Computed values

formula & case & functional & remark & result \\
\hline
O-atom transfer Pt(CH₂CHCH₂)₂(g) + N₂O(g) → PtO(CH₂CHCH₂)₂(g) + N₂(g) & - & r2SCAN-D4//ωB97X-D3(BJ) & the same calculation in ωB97M-V missed its lab check on transition metals' reaction enthalpies; a species has a lower, rearranged form & reaction enthalpy at 298 K 0.9 kJ/mol \\
oxidative addition of HBr to Ir(acac)(CO) to form IrH(acac)Br(CO) in the gas phase & acac: acetylacetonate & PBE0-D3(BJ)//ωB97X-D3(BJ) & the same calculation in ωB97M-V missed its lab check on transition metals' reaction enthalpies & reaction enthalpy at 298 K -224.5 kJ/mol \\
gas-phase reaction CpIn + CH₃OH → In(CH₃O) + C5H6 & - & r2SCAN-D4//ωB97X-D3(BJ) & - & reaction enthalpy at 298 K 70.4 kJ/mol \\
gas-phase oxidative-addition pathway from RuCl₂(CO)₂ + H₂O to RuH(OH)Cl₂(CO)₂ & - & CCSD(T)//ωB97X-D3(BJ) & the same calculation in ωB97M-V missed its lab check on transition metals' reaction enthalpies & reaction enthalpy at 298 K 82.8 kJ/mol \\
addition channel of the gas-phase RuO₄ + GeH₄ reaction leading to RuO₂(GeH₃O)(OH) & - & ωB97M-V//ωB97X-D3(BJ) & not checked against measurements & reaction enthalpy at 298 K -303.6 kJ/mol; Gibbs energy of reaction at 100 °C and 1 bar -263.2 kJ/mol; Gibbs energy of reaction at 200 °C and 1 bar -251.7 kJ/mol; Gibbs energy of reaction at 300 °C and 1 bar -240.4 kJ/mol; Gibbs energy of reaction at 400 °C and 1 bar -229.1 kJ/mol \\
gas-phase insertion pathway from RuCl₄ + SiF₂ to Ru(SiClF₂)Cl₃ & - & r2SCAN-D4//ωB97X-D3(BJ) & the same calculation in ωB97M-V missed its lab check on transition metals' reaction enthalpies; a ground state's spin is unsure & reaction enthalpy at 298 K -287.1 kJ/mol \\
gas-phase reaction Hf(CH3O)(MeCp)2(CH3) + SiH(NH2)3 → HfH(MeCp)2(CH3) + Si(NH2)3(OCH3) & second reactant: a molecular model of a hydride on nitride; surface modeled: silicon nitride & ωB97M-V//ωB97X-D3(BJ) & not checked against measurements & reaction enthalpy at 298 K 28.0 kJ/mol; Gibbs energy of reaction at 100 °C and 1 bar 23.0 kJ/mol; Gibbs energy of reaction at 200 °C and 1 bar 21.7 kJ/mol; Gibbs energy of reaction at 300 °C and 1 bar 20.4 kJ/mol; Gibbs energy of reaction at 400 °C and 1 bar 19.0 kJ/mol \\
the gas-phase protolysis TiH2Cl2 + H2 → TiH3Cl + HCl & - & ωB97M-V//ωB97X-D3(BJ) & this method missed its lab check on transition metals' reaction enthalpies & reaction enthalpy at 298 K 189.7 kJ/mol; Gibbs energy of reaction at 100 °C and 1 bar 182.6 kJ/mol; Gibbs energy of reaction at 200 °C and 1 bar 180.7 kJ/mol; Gibbs energy of reaction at 300 °C and 1 bar 179.0 kJ/mol; Gibbs energy of reaction at 400 °C and 1 bar 177.3 kJ/mol \\
the gas-phase protolysis SiH(CH3)3 + CH3SH → SiH(CH3)2(SCH3) + CH4 & - & CCSD(T)//ωB97X-D3(BJ) & - & reaction enthalpy at 298 K -63.0 kJ/mol \\
metathesis reaction HfI₄ + Al(C₂H₅)₃ → Hf(C₂H₅)I₃ + Al(C₂H₅)₂I in the gas phase & - & r2SCAN-D4//ωB97X-D3(BJ) & not checked against measurements & reaction enthalpy at 298 K 6.1 kJ/mol \\
gas-phase insertion pathway from CuI + SiCl₂ to Cu(SiCl₂I) & - & CCSD(T)//ωB97X-D3(BJ) & the same calculation in ωB97M-V missed its lab check on transition metals' reaction enthalpies & reaction enthalpy at 298 K -125.1 kJ/mol \\
gas-phase reaction CoCl₂ + (CH₃)₃CNH₂ → Co((CH₃)₃CNH)Cl + HCl & - & PBE0-D3(BJ)//ωB97X-D3(BJ) & the same calculation in ωB97M-V missed its lab check on transition metals' reaction enthalpies & reaction enthalpy at 298 K 74.3 kJ/mol \\
gas-phase proton-transfer reaction W(CH₃)₆ + HCOOH → W(HCOO)(CH₃)₅ + CH₄ & - & ωB97M-V//ωB97X-D3(BJ) & this method missed its lab check on transition metals' reaction enthalpies & reaction enthalpy at 298 K -154.6 kJ/mol; Gibbs energy of reaction at 100 °C and 1 bar -136.7 kJ/mol; Gibbs energy of reaction at 200 °C and 1 bar -132.1 kJ/mol; Gibbs energy of reaction at 300 °C and 1 bar -127.5 kJ/mol; Gibbs energy of reaction at 400 °C and 1 bar -122.9 kJ/mol \\
gas-phase reaction of RhCl(PF₃)₂ with (CH₃)₃CNH₂ to form Rh((CH₃)₃CNH)(PF₃)₂ by proton transfer and HCl elimination & - & PW6B95-D3(BJ)//ωB97X-D3(BJ) & the same calculation in ωB97M-V missed its lab check on transition metals' reaction enthalpies & reaction enthalpy at 298 K 68.7 kJ/mol \\
gas-phase proton-transfer reaction B(CH₃)₂(OH) + H₂O → B(CH₃)(OH)₂ + CH₄ & - & ωB97M-V//ωB97X-D3(BJ) & - & reaction enthalpy at 298 K -130.4 kJ/mol; Gibbs energy of reaction at 100 °C and 1 bar -124.4 kJ/mol; Gibbs energy of reaction at 200 °C and 1 bar -122.8 kJ/mol; Gibbs energy of reaction at 300 °C and 1 bar -121.1 kJ/mol; Gibbs energy of reaction at 400 °C and 1 bar -119.4 kJ/mol \\
gas-phase abstraction Rh(EtCp)(chd) + CH3 → Rh(cyclo[C(CH2CH2)CHCHCHCH])(chd) + CH4 & chd: 1,3-cyclohexadiene & ωB97M-V//ωB97X-D3(BJ) & this method missed its lab check on transition metals' reaction enthalpies & reaction enthalpy at 298 K -16.9 kJ/mol; Gibbs energy of reaction at 100 °C and 1 bar -16.5 kJ/mol; Gibbs energy of reaction at 200 °C and 1 bar -16.4 kJ/mol; Gibbs energy of reaction at 300 °C and 1 bar -16.3 kJ/mol; Gibbs energy of reaction at 400 °C and 1 bar -16.2 kJ/mol \\
gas-phase proton-transfer reaction HfI₄ + H₂O₂ → Hf(OOH)I₃ + HI & - & PBE0-D3(BJ)//ωB97X-D3(BJ) & the same calculation in ωB97M-V missed its lab check on transition metals' reaction enthalpies & reaction enthalpy at 298 K -5.1 kJ/mol \\
gas-phase reaction MoH2Cp2 + SiH(NH2)3 → MoH3Cp + Si(NH2)3(cyclo[CHCHCHCHCH]) & second reactant: a molecular model of a hydride on nitride; surface modeled: silicon nitride & r2SCAN-D4//ωB97X-D3(BJ) & not checked against measurements & reaction enthalpy at 298 K 293.7 kJ/mol \\
the gas-phase ligand exchange Ru(acac)2(CO)2 + AlH3 → RuH(acac)(CO)2 + AlH2(acac) & acac: acetylacetonate & PW6B95-D3(BJ)//ωB97X-D3(BJ) & not checked against measurements & reaction enthalpy at 298 K -203.7 kJ/mol \\
gas-phase reaction Hf(CH3O)(MeCp)2(CH3) + cyclo[OSiH2OSiH2] → Hf(OSiH2OSiH2(cyclo[C(CH3)CHCHCHCH]))(CH3O)(MeCp)(CH3) & second reactant: a molecular model of a siloxane ring of two Si; surface modeled: silica & r2SCAN-D4//ωB97X-D3(BJ) & not checked against measurements & reaction enthalpy at 298 K -77.0 kJ/mol \\
gas-phase proton-transfer reaction RuCl₄ + H₂O₂ → Ru(OOH)Cl₃ + HCl & - & r2SCAN-D4//ωB97X-D3(BJ) & the same calculation in ωB97M-V missed its lab check on transition metals' reaction enthalpies; a ground state's spin is unsure & reaction enthalpy at 298 K -19.8 kJ/mol \\
metathesis reaction Pt(CH₃)₂F₄ + Al(CH₃)₃ → Pt(CH₃)₃F₃ + Al(CH₃)₂F in the gas phase & - & r2SCAN-D4//ωB97X-D3(BJ) & not checked against measurements; a species has a lower, rearranged form & reaction enthalpy at 298 K -207.0 kJ/mol \\
gas-phase reaction CpRh(C4H6) + CH₃SH → Rh(CH₂CHCHCH₂)(CH₃S) + C5H6 & - & r2SCAN-D4//ωB97X-D3(BJ) & the same calculation in ωB97M-V missed its lab check on transition metals' reaction enthalpies & reaction enthalpy at 298 K 116.9 kJ/mol \\
gas-phase abstraction Ta((CH3)3CN)(N(CH3)2)3 + OH → Ta((CH3)3CN)(CH3NCH2)(N(CH3)2)2 + H2O & - & ωB97M-V//ωB97X-D3(BJ) & this method missed its lab check on transition metals' reaction enthalpies & reaction enthalpy at 298 K -116.6 kJ/mol; Gibbs energy of reaction at 100 °C and 1 bar -126.1 kJ/mol; Gibbs energy of reaction at 200 °C and 1 bar -128.7 kJ/mol; Gibbs energy of reaction at 300 °C and 1 bar -131.4 kJ/mol; Gibbs energy of reaction at 400 °C and 1 bar -134.1 kJ/mol \\